First-principles data

With RPBE, we obtain for Ir (space group Fm-3m, No. 225) (under uniaxial strain perpendicular to (100), in-plane lattice parameters fixed) (remark: not checked against measurements; in r2SCAN an instability sets in before the peak) a σ_ideal (uniaxial strain, first true-stress peak) of 51.5 GPa and a critical engineering strain εc at peak tensile stress of 21 %.